BaCaPt4Bi2Sb2 (Pm) (1/1 superlattice) was studied in DFT-r2SCAN, where its theoretical density equals 10.95 g/cm³, its average nearest-neighbor distance equals 2.783 Å, its unit-cell edge length a equals 4.909 Å, its length of lattice vector b equals 4.720 Å, its c lattice constant equals 10.63 Å and its conventional-cell β equals 94.62 deg.
Within PET-OMat-S (machine-learned potential), WRh2Ni (I4/mmm) is found to have an E_f of -0.21 eV per atom.
RbBrCl2 (R-3m) was studied in DD-RSH-CAM, where its calculated energy gap equals 5.43 eV.
Within DFT-r2SCAN, TaVIr2 (P4/mmm) (2/2 superlattice) is found to have a N(E) within ~0.4 eV of E_F of 0.899 states/eV per atom.